First-principles data

r2SCAN+rVV10 gives Mn replacing Sn (Mn_Sn) in ilmenite zinc metastannate (substitution level 1/8) a total spin moment ms of the cell of 3 Bohr magnetons and a maximum local spin moment of 2.645 Bohr magnetons.
r²SCAN gives a neutral Zr vacancy (V_Zr) in HfZrN2O (I4mm) (supercell size: 25 atoms) a total spin moment ms of the cell of 4 Bohr magnetons and a maximum local spin moment of 0.608 Bohr magnetons.
r²SCAN predicts that a neutral Sb vacancy (V_Sb) in UAsSb (P4/nmm) (supercell size: 24 atoms) (remark: doubtful) has a total spin moment ms of the cell of 0.000 Bohr magnetons.
LDA predicts that a neutral Sb vacancy (V_Sb) in RbSbO2 (C2/c) (supercell size: 32 atoms) has a total spin moment ms of the cell of 1 Bohr magnetons and a maximum local spin moment of 0.394 Bohr magnetons.